First-principles data

According to revTPSS, LaY2Al9 (space group R-3m) (remark: doubtful: it includes the strain energy of another functional's geometry) has an E$_{form}$ of -0.42 eV/atom.